Computed values

Formula & Space group & Method & Result \\
\hline
AcBiO4 & P21/c & r2SCAN & distance between the nearest bismuth and oxygen atoms 2.06 Å; distance between the nearest actinium and oxygen atoms 2.49 Å \\
Rh$_2$InSi$_2$ & I4/mmm, #139 & r2SCAN & distance between the nearest rhodium and silicon atoms 2.37 Å; distance between the nearest rhodium and indium atoms 2.94 Å \\
Ni$_6$RhCu & Fmmm, #69 & r2SCAN & shortest Ni–Ni bond length 2.42 Å; distance between the nearest nickel and copper atoms 2.50 Å; distance between the nearest rhodium and copper atoms 2.51 Å \\
Dy2ReO5 & I4/m & r2SCAN & distance between the nearest rhenium and oxygen atoms 1.91 Å; distance between the nearest dysprosium and oxygen atoms 2.26 Å \\
W$_3$MoSe$_2$S$_6$ & P$\bar{6}$m2, #187 & r2SCAN+rVV10 & distance between the nearest molybdenum and sulfur atoms 2.41 Å; distance between the nearest tungsten and sulfur atoms 2.41 Å; distance between the nearest tungsten and selenium atoms 2.51 Å \\
Mn$_2$CrTe$_4$ & Imma, #74 & r2SCAN+rVV10 & distance between the nearest manganese and tellurium atoms 2.77 Å; distance between the nearest chromium and tellurium atoms 2.79 Å \\
Y$_3$Cu$_4$Ga$_2$ & C2/m, #12 & r2SCAN & distance between the nearest copper and gallium atoms 2.47 Å; distance between the nearest yttrium and copper atoms 2.88 Å \\
Y$_2$ZnAl$_3$ & Fmmm, #69 & r2SCAN & distance between the nearest zinc and aluminum atoms 2.55 Å; distance between the nearest yttrium and aluminum atoms 3.14 Å \\
TaVRuAl & F$\bar{4}$3m, #216 & r2SCAN & distance between the nearest tantalum and ruthenium atoms 2.69 Å; distance between the nearest tantalum and vanadium atoms 2.69 Å; distance between the nearest vanadium and aluminum atoms 2.69 Å \\
CaAu$_2$Al$_3$ & C2/m, #12 & r2SCAN & distance between the nearest gold and aluminum atoms 2.50 Å; distance between the nearest calcium and aluminum atoms 3.20 Å; distance between the nearest calcium and gold atoms 3.21 Å \\
Ti$_9$ZnIn$_2$ & P4/mmm, #123 & r2SCAN & shortest Ti–Ti bond length 2.85 Å; distance between the nearest titanium and zinc atoms 2.85 Å; distance between the nearest titanium and indium atoms 2.95 Å \\
C$_{11}$H$_5$F$_4$NO & P$\bar{1}$, #2 & r2SCAN+rVV10 & distance between the nearest hydrogen and nitrogen atoms 1.02 Å; distance between the nearest carbon and hydrogen atoms 1.08 Å; distance between the nearest carbon and oxygen atoms 1.25 Å; distance between the nearest carbon and fluorine atoms 1.32 Å; shortest C–C bond length 1.37 Å \\
ZnAl$_2$SeS$_3$ & P1, #1 & r2SCAN & distance between the nearest aluminum and sulfur atoms 2.26 Å; distance between the nearest zinc and sulfur atoms 2.35 Å; distance between the nearest aluminum and selenium atoms 2.38 Å \\
TaCrSi$_4$ & C2/m, #12 & r2SCAN & distance between the nearest chromium and silicon atoms 2.52 Å; shortest Si–Si bond length 2.52 Å; distance between the nearest tantalum and silicon atoms 2.64 Å \\
TaCrAl & Imma & r2SCAN & shortest Cr–Cr bond length 2.46 Å; distance between the nearest chromium and aluminum atoms 2.52 Å; distance between the nearest tantalum and aluminum atoms 2.93 Å \\
CaPb$_2$Cl$_6$ & P4$_2$/mnm, #136 & r2SCAN+rVV10 & distance between the nearest calcium and chlorine atoms 2.73 Å; distance between the nearest lead and chlorine atoms 2.87 Å \\
TaNbO$_5$ & Cc, #9 & r2SCAN & distance between the nearest niobium and oxygen atoms 1.85 Å; distance between the nearest tantalum and oxygen atoms 1.89 Å \\
VRh$_4$Al$_5$ & P4/mmm, #123 & r2SCAN & distance between the nearest rhodium and aluminum atoms 2.58 Å; distance between the nearest vanadium and aluminum atoms 2.67 Å \\
Zn$_2$TiF$_8$ & C2/m, #12 & r2SCAN & distance between the nearest titanium and fluorine atoms 1.87 Å; distance between the nearest zinc and fluorine atoms 1.95 Å \\
Sr$_2$CuAg$_3$Sn$_4$ & P$\bar{4}$m2, #115 & r2SCAN & distance between the nearest silver and tin atoms 2.71 Å; distance between the nearest copper and tin atoms 2.71 Å; distance between the nearest strontium and tin atoms 3.54 Å \\
CoNi2Bi2S2 & C2/m & r2SCAN & distance between the nearest cobalt and sulfur atoms 2.17 Å; distance between the nearest nickel and sulfur atoms 2.17 Å; distance between the nearest nickel and bismuth atoms 2.72 Å; distance between the nearest cobalt and bismuth atoms 2.77 Å \\
BaMg$_3$Zn$_2$ & C2/m, #12 & r2SCAN & shortest Zn–Zn bond length 2.52 Å; distance between the nearest magnesium and zinc atoms 2.77 Å; distance between the nearest barium and zinc atoms 3.60 Å \\
Ca$_2$BiSnO$_6$ & R3, #146 & r2SCAN & distance between the nearest tin and oxygen atoms 2.05 Å; distance between the nearest bismuth and oxygen atoms 2.18 Å; distance between the nearest calcium and oxygen atoms 2.32 Å \\
FePt$_3$ & P6$_3$/mmc, #194 & r2SCAN & distance between the nearest iron and platinum atoms 2.73 Å \\